Calculated properties

formula & symmetry & system & functional & remark & result \\
\hline
anatase-phase TiO2 in which 2 Y and 1 Mo replace Ti atoms in a cell of 16 formula units & - & most favorable arrangement found, P1 symmetry, no external stress & r2SCAN+rVV10 & not checked against measurements & Mo-site ECoN 5.3; largest deviation of Mo from its ideal lattice site 0.33 Å; average distance from Y to its bonded neighbors 2.208 Å; shortest bond distance involving yttrium 2.116 Å; Y-site ECoN 5.8; largest deviation of Y from its ideal lattice site 0.08 Å \\
perovskite BaTiO3:In,Ta (1 In_Ti + 1 Ta_Ti per 8 f.u.) & - & minimum-energy configuration among those sampled, fully optimized, Cm symmetry, a ≤ b ≤ c in pseudocubic notation & GGA-PBEsol & not checked against measurements; the cell is polar, so this may be a frozen ferroelectric's response; includes local shifts around the defects & polarization P from ionic displacements and formal charges 19.9 μC/cm2 \\
cluster of 4 manganese atoms on the ruthenium (0001) surface with a quarter monolayer of oxygen ordered (2×2) in hcp hollow sites & - & non-reacted adsorption configuration & RPBE & the same calculation in r2SCAN+rVV10 missed its lab check; a larger cell may hold a lower, longer shape; rests on an intact structure that is metastable against reacting with the surface & total energy difference, heaped or upright configuration minus flat-lying configuration 1.07 eV \\
ZrSi2 & Cmcm, #63 & vacancy-assisted sodium migration, replacing Si, paired with a vacancy on the Si sublattice, axis lengths c < a < b & r²SCAN & - & net atomic charge of Na from Bader analysis, lowest-energy state 0.75 e; magnetic moment of Na in the lowest-energy state 0 μ_B; relaxation volume Ω_rel of the lowest-energy state 4.7 Å3; shortest Na-Zr distance in the lowest-energy state 2.76 Å; shortest Na-Si distance in the lowest-energy state 2.90 Å \\
tetragonal P42/nmc ZrO2 with Sc substituting 6.25% of the cation sites and Cl substituting 3.12% of the anion sites & - & fully relaxed, single Zr30Sc2O62Cl2 SQS & r2SCAN+rVV10 & the tetragonal cell is distorted, and is tetragonal only on average & mass density ρ 5.847 g cm⁻³; effective polar phonon frequency ω_eff 179 cm-1 \\
complex of Ta(N(CH3)2)4(HCOO) with HN(CH3)2 formed in the gas-phase protolysis of Ta(N(CH3)2)5 by HCOOH & - & multiplicity: singlet & ωB97X-D3(BJ) & - & S − ΣS(free reactants) at 298 K, 1 bar -189.2 J/(mol K); total Hirshfeld charge of the reactant 1 fragment 0.19 e \\
C-type Y2O3 & - & fluorine-germanium pair (F_O–Ge_Y), charge -1, spin 1/2, on the Y site with 6 O at a mean 2.28 Å, about C1 symmetry, nucleus: F with 3 Y at 2.20 to 2.38 Å, part of the defect, 2.93 Å from the atom with the most spin & PBEsol on HSE06 geometries & - & local spin population from Voronoi analysis 0.007 electrons \\
transformation of S(O)2(OH)(OOH) plus GeH(OH)(GeH3)2 into H2SO4 plus GeH(OH)(GeH3)(OGeH3) under aqueous conditions & - & un-ionized molecules at 1 M in pure water, without explicit solvation & PBE0-D3(BJ)/SMD//B3LYP-D4 & checked against only a few measurements & G(products) − G(reactants) at 25 °C -372.7 kJ/mol \\
polar orthorhombic (Pca21) Hf0.5Zr0.5O2 with Sr on 3.12% of the cation sites and compensating vacancies on 1.56% of the O sites & - & (001) film at -3% biaxial strain, one quasi-random Zr16Hf15SrO63 cell, uniform polarization reversal through the tetragonal structure & GGA-PBEsol & the same calculation in r2SCAN+rVV10 missed its lab check; real films switch at far lower fields & intrinsic Ec from the steepest slope of the path (forward) 11.0 MV/cm; ideal coercive field from the steepest point of the switching energy profile, backward 6.0 MV/cm \\
Ta(110) (clean surface) & - & C atom (in C2H5Ga; bonded to 3 H and C) of reacted GaEt3 (split into C2H5Ga (on Ta), C2H5 (on Ta), C2H4 (on Ta) and H (on Ta)), surface coverage 0.81 nm⁻² & r2SCAN ΔSCF on r2SCAN+rVV10 geometries & not checked against measurements; other products may be lower; the hole is probably overscreened in this small cell; a charge-transfer final state, so the main line may lie higher & ΔBE (C 1s, adsorbate-free surface WF added) vs. C bonded to 3 H and C in TEGa gas -0.57 eV; final-state (screening) part of the C 1s shift (relative to C bonded to 3 H and C in gaseous GaEt3, after adding the adsorbate-free surface's work function) -1.70 eV \\
reaction [Ge(OH)5]⁻(aq) + C2H5NO2(aq) ⇌ [Ge(C2H3NO2)(OH)3]⁻(aq) + 2 H2O & - & ligand, in any protonation state: acetohydroxamate & ωB97M-V/SMD//B3LYP-D4 with 12 explicit outer waters & not checked against measurements, and ωB97M-V/SMD's mean absolute error on binding constants is 2.5 log units & log Keq at 25 °C 5.3; standard Gibbs energy of reaction (ΔrG°) at 25 °C -30.3 kJ/mol \\
gaseous SiBr3OH & - & - & ωB97X-D3(BJ) & - & dipole moment 1.52 D \\
hydrogenated amorphous silicon, with 10% H (modelled as H12Si108) & - & reaction Si-H + CH3OH → Si-OCH3 + H2 of one molecule with one Si-H bond, at one 1.5 Å bond picked as typical, with the attacked Si bonded to H at 1.50, Si at 2.33, Si at 2.35 and Si at 2.48 Å, and the leaving H to 1 Si & PBE0-D3(BJ) on r2SCAN+rVV10 geometries & barely checked against measurements; a learned potential made the glass; other bonds change too; probably about 0.2 eV too low, to judge by coupled cluster on molecules; the highest of 2 saddles & activation energy relative to the molecule's lowest-energy state next to the bond 2.33 eV \\
a-InGaO (In:Ga = 1:2) & - & O atom (bonded to 1 In and 2 Ga; 2.81 Å from the defect) at interstitial H (charge +1; as a hydroxyl; nearest metals Ga at 2.5 Å, In at 2.9 Å, In at 2.9 Å, Ga at 3.0 Å and Ga at 3.2 Å) & r²SCAN & not checked against measurements; a learned potential made the glass; the structure isn't a minimum in HSE06; without the cell's charged background, about 0.2 eV higher per unit of positive charge; with the core hole its sign may differ & ΔEB(O 1s, initial state) with respect to the pristine-film O average -0.10 eV; change in the atom's initial-state O 1s binding energy on introducing the defect 0.02 eV \\
a-GaZnO (Ga:Zn = 1:2) & - & Ga atom (with a share of the trapped electrons; neighbours O at 1.86, 1.93 and 2.00 Å; nearest metal Zn at 2.60 Å; 1.72 Å from the defect) at an O vacancy (charge 0; the missing O was bonded to 1 Ga and 3 Zn; nearest metals Zn at 1.5 Å, Ga at 1.7 Å, Zn at 2.2 Å, Zn at 2.2 Å and Zn at 3.3 Å) & r2SCAN ΔSCF & not checked against measurements; a learned potential made the glass & ΔEB(Ga 2p) with respect to the pristine-film Ga average -0.36 eV \\
the reaction CH3CH2I* → CH3CHI* + H* on Rh(111) precovered with 9.9 F per nm² & - & 1.01 nm² cell & RPBE//rev-vdW-DF2 & the clean surface's value is doubtful & transition-state energy relative to that on the clean surface, both referenced to the gas phase 0.39 eV \\